First-principles data

| compound | symmetry | case | theory | remark | result |
|---|---|---|---|---|---|
| BaNbRhO6 | P312 | (11-20) surface, 7.9 Å film | PBEsol | - | maximum site-projected spin moment 0.325 μB |
| Co3NiPd2Sn8 | P1 | - | MACE-MPA-0 (machine-learned potential) | - | modulus of rigidity (Hill average) 44.50 GPa; polycrystalline Young's modulus (Hill) 116.1 GPa; ω_max(Γ) of the simulation cell 208.8 cm^-1; ΔE_mix vs. C2/m PdNi2Sn4 and C2/m PdCo2Sn4 -1.426 meV/atom; Poisson's ratio νH in the Hill approximation 0.305; speed of sound (longitudinal, polycrystalline) 4.256 km/s |
| Hf4Sc3Zr4 | Immm | - | HSE06 | - | calculated bandgap 0.00 eV |
| N7NbTi4Zr2 | R-3m | O_N defect (site 2 of 4), x_O = 14.3% | optB88-vdW | - | density of states within about 0.4 eV of the Fermi energy 0.444 states/eV per atom |
| Al2As5GaIn2 | C2 | - | PBEsol | - | bulk modulus K 65 GPa |
| AuS4V2 | Imm2 | (110) surface, 15.3-Å-thick slab | rMS-RPBEl | - | density of states within about 0.2 eV of the Fermi energy 0.314 states/eV per atom |
| Al2Au6Cu | Fmmm | - | PBEsol | - | density of states within about 0.2 eV of the Fermi energy 0.285 states/eV per atom |
| AlCuNiZr | P-6m2 | - | HSE06 | doubtful: it includes the strain energy of another functional's geometry | formation energy per atom -0.50 eV atom⁻¹ |